{"compound": "Zr6Ru5Pd", "space_group": "Immm, orthorhombic", "system": "(001)-oriented surface, t_film = 13.8 Å", "method": "r2SCAN", "electronic DOS in a window of about ±0.2 eV centered on the Fermi energy [states/eV per atom]": 0.608}
{"compound": "BaAuZnGa2", "space_group": "I-4m2, tetragonal", "system": "(100)-oriented surface, t_film = 9.2 Å", "method": "N12", "electronic DOS in a window of about ±0.2 eV centered on the Fermi energy [states/eV per atom]": 0.576}
{"compound": "SrMgPd2Ga", "space_group": "I-4m2", "system": "(100) surface, 4.2 Å film", "method": "LDA", "remark": "doubtful", "electronic DOS in a window of about ±0.2 eV centered on the Fermi energy [states/eV per atom]": 0.458}
{"compound": "RbPdF6", "system": "(11-20) film, about 8 Å thick (on the ordered crystal's own axes), with Cl for the outermost F", "method": "PBEsol", "remark": "doubtful: the average over energy may be far from the value at the Fermi level itself, and can even change the other way", "electronic DOS in a window of about ±0.2 eV centered on the Fermi energy [states/eV per atom]": 0.699}
{"compound": "MgCo4Sn6", "space_group": "I-42m, tetragonal", "system": "(001)-oriented surface, t_film = 4.7 Å", "method": "LDA", "remark": "doubtful", "electronic DOS in a window of about ±0.2 eV centered on the Fermi energy [states/eV per atom]": 1.313}
{"compound": "NiAg2Al5", "space_group": "R3m, rhombohedral", "system": "(11-20)-oriented surface, t_film = 7.1 Å", "method": "HSE12", "remark": "doubtful: the cells may differ in a second way, such as a distortion that only some of them made, so their differences needn't come from the stated change", "electronic DOS in a window of about ±0.2 eV centered on the Fermi energy [states/eV per atom]": 0.358}
{"compound": "Ba2Pt3", "space_group": "Cmce, orthorhombic", "method": "BEEF-vdW", "electronic DOS in a window of about ±0.2 eV centered on the Fermi energy [states/eV per atom]": 0.330}
{"compound": "Nb5Pt4Cu", "space_group": "P4/mmm, tetragonal", "method": "SG4", "remark": "doubtful", "electronic DOS in a window of about ±0.2 eV centered on the Fermi energy [states/eV per atom]": 0.722}